Computed values

## Ga2AlP3 (Imm2, #44)
WC results
computed band gap: 1.49 eV